First-principles data

At the DFT-r2SCAN level, As on Ga's site near the interface of Al2O3 on As-terminated In0.5Ga0.5As(001) (interface 1 (Al2O3 on the upper As-terminated In0.5Ga0.5As(001) face), 8.3 Å into the In0.5Ga0.5As) (remark: one site in one model; one charge is only metastable; the same calculation in HSE06 missed its lab check) shows a (+2/+1) charge transition level above the VBM of In0.5Ga0.5As of -0.04 eV and a (+1/0) charge transition level above the VBM of In0.5Ga0.5As of 0.21 eV.